Computed values

compound; space group; system; functional; remark; result
Mo2SiC; P63/mmc; (10-10) surface; DFT (r2SCAN); -; electron work function 4.48 eV
Ba-Zr-Ir-Al compound BaZrIr4Al3; P4/mmm; -; DFT (r2SCAN); -; "crystal density 10.76 g/cm3; E_compound − E_competing phases 173 meV/atom; crystal binding energy relative to isolated atoms 5.97 eV/atom; DOS at the Fermi level 0.43 per eV per atom"
Pb3O5; Cmce; -; DFT (r2SCAN); -; "crystal density 9.55 g/cm3; E_compound − E_competing phases 53 meV/atom; crystal binding energy relative to isolated atoms 3.83 eV/atom"
yttrium hafnium nitride (Y4Hf4N9); Immm; -; DFT (r2SCAN); -; formation enthalpy -1.94 eV/atom
scandium bismuth arsenide (Sc4BiAs3); Pm-3m; -; r2SCAN+rVV10; -; incompressibility 85 GPa
ruthenium niobium oxide (Ru3Nb5O16); P-421m; (110)-oriented surface; DFT (r2SCAN); -; electron work function 5.23 eV
MgCo3; Cmcm; -; DFT (r2SCAN); the magnetic order is undecided; "largest local moment 2.00 μB; saturation magnetisation μ_0M_s 0.00 T; magnitude of the spin polarization at the Fermi level 0.00 %; energy by which FM order is favored over the best competing order -3 meV per magnetic atom"
yttrium scandium aluminum oxide (Y2ScAlO6); Cmc21; -; r2SCAN+rVV10; -; V/N 12.2 A^3/atom
Ni-Cu-Zn compound Ni3CuZn4; P4/mmm; (301)-oriented surface, without spin polarization; DFT (r2SCAN); -; electron work function 4.53 eV
Gd2VO2Se2; R-3m; -; DFT (r2SCAN); -; "largest local moment 6.86 μB; saturation magnetisation μ_0M_s 0.00 T; energy by which FM order is favored over the best competing order -25 meV per magnetic atom"
Rb2CuScF6; Fm-3m; no spin; r2SCAN+U; -; formation enthalpy -3.17 eV/atom
Rh-In-Ga compound RhIn2Ga; P42/mnm; hydrogen interstitial defect; r2SCAN+rVV10; -; "binding energy of an extra hydrogen atom to the host lattice -0.38 eV; relaxation volume of one H interstitial 2.8 Å^3; M_tot(host cell + one H atom) − M_tot(host cell) 0.00 μB"